Computed values

| compound | symmetry | functional | result |
|---|---|---|---|
| orthorhombic CoSCl | Pmmn, orthorhombic | r²SCAN+rVV10 | volume 17.6 Å³/atom |
| monoclinic WRh$_{6}$Pt$_{2}$ | C2/m, monoclinic | r²SCAN | tungsten 5d density of states at the Fermi energy per eV per tungsten atom 0.36; rhodium 4d density of states at the Fermi energy per eV per rhodium atom 1.05; platinum 5d density of states at the Fermi energy per eV per platinum atom 0.75 |
| HfRuPtAl | I-4m2 | r²SCAN | ε$_{2}$^inter(3 eV) 16; ε$_{2}$^inter(5 eV) 12 |
| monoclinic Na$_{2}$CdPuS$_{4}$ | P2/m, monoclinic | r²SCAN | volume 22.2 Å³/atom |